Calculated properties

| Crystal | Space group | System | Theory | Remark | Result | observed |
|---|---|---|---|---|---|---|
| Tm₄IrHg₃ | #123 | element: Ir | PBEsol, harmonic | - | lowest optical phonon at Γ (negative if imaginary) by PBEsol 17 cm⁻¹; highest phonon at Γ without the LO shift by PBEsol 134 cm⁻¹; lowest phonon among the waves that double the cell (negative if imaginary) by PBEsol 20 cm⁻¹; most imaginary phonon (negative, or 0 if there is none) by PBEsol 0 cm⁻¹; top of the phonon spectrum by PBEsol 141 cm⁻¹; mean phonon frequency by PBEsol 76 cm⁻¹ | - |
| Li₂SrTiO₄ | #121 | - | r2SCAN meta-GGA | without LO-TO splitting | highest zone-center phonon 722 cm⁻¹ | - |
| CdAs₂O₆ | #162 | - | r2SCAN meta-GGA | - | electron effective mass 0.30 electron masses | - |
| Cs2CaSnF6 | Fm-3m | - | r2SCAN meta-GGA | - | density 4.51 g/cm³; cohesive energy 4.35 eV/atom | - |
| K2ZnTe2 | Ibam | - | r2SCAN+rVV10 | - | formation energy -1.03 eV per atom | - |
| NbO2Br | Ama2 | - | an optimally tuned hybrid (PBE-based) | - | tuned share of exact exchange at short range 40.5 %; spread of the Wannier function that it's tuned on 1.72 Å² | - |
| Sb₈O₁₁ | #44 | - | r2SCAN meta-GGA | - | volume 18.9 Å³ per atom | - |
| TmMgZn₄ | #216 | - | r2SCAN meta-GGA | - | shear modulus 38.4 GPa; Young's modulus 98.9 GPa | - |
| PtTaTe5 | Cmcm | - | r2SCAN+rVV10 | - | highest plasma frequency 4.22 eV; ratio of the highest to the middle plasma frequency 1.4 | - |
| CsIn₂AsS₂ | #115 | - | r2SCAN+rVV10 | - | volume 29.0 Å³ per atom | - |
| Cs₂WO₄ | #62 | - | r2SCAN meta-GGA | without LO-TO splitting | highest zone-center phonon 938 cm⁻¹ | - |
| ThCr2Si2-type BaPd2As2 | I4/mmm | - | r2SCAN+rVV10 | - | formation energy -0.84 eV per atom | - |
| ReBe₄Si | #216 | - | DFT (PBEsol) | - | phonon-limited resistivity at 300 K 23.4 μΩ cm | - |
| α-LiAlO₂ | #166 | - | HSE06 hybrid DFT | - | theoretical least direct gap 8.57 eV; density 3.43 g/cm³ | density 3.41 g/cm³ (α) |
| diaspore (AlO(OH)) | Pnma | - | r2SCAN meta-GGA | - | density 3.38 g/cm³; energy above competing phases -22 meV/atom; cohesive energy 5.40 eV/atom | density 3.38 g/cm³ (diaspore, X-ray density from cell) |
| TlIn(BO3)2 | R-3 | - | HSE06 hybrid DFT | - | theoretical band gap 3.20 eV | - |
| ThRu₂P₂ | #164 | - | PBEsol, Reuss's bound at 300 K | - | Reuss bulk modulus at 300 K by PBEsol 177.3 GPa | - |
| Y₂B₃H | #166 | - | r2SCAN meta-GGA | - | volume 11.9 Å³ per atom | - |
| SrOsB | #129 | - | r2SCAN+rVV10 | - | formation energy -0.20 eV per atom | - |
| ThAsF | #129 | - | r2SCAN meta-GGA | - | energy above competing phases 110 meV/atom; states at Fermi level 0.06 per eV per atom | - |
| ZnPtUO6 | P312 | - | HSE06 hybrid DFT | - | theoretical least direct gap 3.14 eV; density 9.08 g/cm³ | - |
| Li2FeGaTe4 | P-4m2 | - | r2SCAN+rVV10 | - | holes' distance to the next band at their edge 0.20 eV; electrons' least distance to the next band, among the states near their edge 0.16 eV; holes' least distance to the next band, among the states near their edge 0.00 eV | - |
| ε-TiH₂ | #139 | - | phonons alone in PBEsol, at 300 K | - | mean free path of electrons at 300 K 7.7 nm | - |
| Sc2BeZn | Fm-3m | - | linear response in PBEsol | - | electron-phonon coupling λ 0.40 | - |